Computed values

Compound & Space group & System & Functional & Remark & Result \\
\hline
Y$_{4}$Ag & I4/mmm & (101) surface plane, 6.9 Å slab & DFT-r2SCAN & - & surface energy 1.1 J/m2 \\
H$_{4}$MnPO$_{5}$F & P$\bar{1}$ & - & r²SCAN+rVV10 & - & lattice constant a 5.429 Å; lattice constant b 5.652 Å; lattice constant c 7.881 Å \\
Fr$_{2}$PtI$_{6}$ & - & thin (111)-oriented layer, slab thickness of about 13 Å, indexed in the ordered cell, Fr atoms nearest the surface replaced with Cs & mBEEF & - & ionization potential 6.0 eV \\
Nb4IrPd3Si4 & Pm & neutral Si vacancy (site 4 of 4), 24-atom cell, from the pure elements & DFT-PBEsol & - & formation energy 3.2 eV \\
InGaSSe & P3m1 & sheet, 1 layer & r²SCAN+D3(BJ)-ATM & - & cleavage energy 0.2 J/m2 \\
PdZn8 & I4/mmm & neutral H interstitial, 27-atom cell, Zn-rich & DFT-HSE06 & doubtful: it includes the strain energy of another functional's geometry & formation energy 1.3 eV \\
CaGeO3 perovskite & Pnma & - & DFT (LDA) & - & computed widest gap near the Fermi level 2.184 eV; computed gap between filled and empty levels 2.184 eV \\
Pt$_{12}$AgZn$_{3}$ & P4/mmm & neutral silver-on-zinc antisite defect (site 1 of 2), 32-atom supercell, referenced to the pure elements & DFT-r2SCAN & - & formation energy 1.6 eV \\